Calculated properties

NbP in #109, (110) slab, 7.0 Å film; DFT (PBE) (remark: doubtful: it includes the strain energy of another functional's geometry); surface energy σ: 2.19 J m⁻²
ThCoSi3 in I4mm, (100) surface, 6.2 Å film; DFT (PBEsol); surface energy σ: 1.60 J m⁻²
clinopyroxene MgGeO3 in #15, (001) slab, 5.1 Å film; DFT (PBE) (remark: doubtful: it includes the strain energy of another functional's geometry); surface energy σ: 1.08 J m⁻²
Sc2GaN3 in #164, (10-10) slab, 5.5 Å film; DFT (PBE); surface energy σ: 1.80 J m⁻²
RuO2 in P42/mnm, (001) surface, 6.2 Å film; DFT (PBE) (remark: doubtful: it includes the strain energy of another functional's geometry); surface energy σ: 1.73 J m⁻²
YSc2InN4 in C2/m, (010) surface, 6.6 Å film; PET-MAD-S 1.6+D3(BJ) (machine-learned potential); surface energy σ: 2.54 J m⁻²
AgAlTe2 in #166, (11-20) slab, 6.1 Å film; r2SCAN meta-GGA (remark: doubtful: it includes the strain energy of another functional's geometry); surface energy σ: 0.51 J m⁻²
Na2MnCl4 in #55, (010) slab, 18.1 Å film; revPBE (remark: doubtful: it includes the strain energy of another functional's geometry); surface energy σ: 0.24 J m⁻²
MnCo in P-6m2, (11-20) surface, 3.7 Å film; PET-OMat-S (machine-learned potential); surface energy σ: 2.80 J m⁻²
CuAu-type LiBi, (110) slab, 9.4 Å film; DFT (PBEsol) (remark: doubtful); surface energy σ: 0.50 J m⁻²
HfZrN2 in P4/mmm, (110) surface, 9.0 Å film; DFT (PBE) (remark: doubtful: it includes the strain energy of another functional's geometry); surface energy σ: 1.49 J m⁻²
ScAu2 in #139, (100) slab, 5.3 Å film; DFT (PBEsol); surface energy σ: 1.82 J m⁻²
MgGeP2 in #33, (010) slab, 8.2 Å film; DFT (PBE); surface energy σ: 0.58 J m⁻²
SrLaCuO4 in #107, (100) slab, 5.7 Å film; DFT-LDA; surface energy σ: 1.42 J m⁻²
Ti2CN in R-3m, (11-20) surface, 4.5 Å film; DFT-LDA; surface energy σ: 3.87 J m⁻²
In2PSb in #160, (11-20) slab, 8.8 Å film; PBE+D3(BJ) (remark: doubtful: it includes the strain energy of another functional's geometry); surface energy σ: 0.54 J m⁻²
Fe2CoNi in #119, (100) slab, 6.9 Å film; DFT (PBEsol); surface energy σ: 2.78 J m⁻²
SnSi4C3Ge2 in #119, (100) slab, 5.2 Å film; DFT (PBEsol); surface energy σ: 1.20 J m⁻²
IrPd2NiGe2 in #115, (001) slab, 6.4 Å film; DFT-LDA (remark: doubtful: it includes the strain energy of another functional's geometry); surface energy σ: 1.61 J m⁻²
Hg2As3I in #15, (001) slab, 4.2 Å film; DFT (PBEsol) (remark: doubtful: it includes the strain energy of another functional's geometry); surface energy σ: 0.25 J m⁻²
In2BrI in #38, (010) slab, 4.6 Å film; PET-MAD-S 1.6 (machine-learned potential); surface energy σ: 0.12 J m⁻²
In2TeS in #31, (100) slab, 6.4 Å film; PET-MAD-S 1.6 (machine-learned potential); surface energy σ: 0.40 J m⁻²
ZrGeO4 in #65, (100) slab, 13.1 Å film; MACE-MPA-0 (machine-learned potential); surface energy σ: 0.66 J m⁻²
Ge2SeTe in Cm, (010) surface, 4.0 Å film; CHGNet 0.3.0 (machine-learned potential); surface energy σ: 0.14 J m⁻²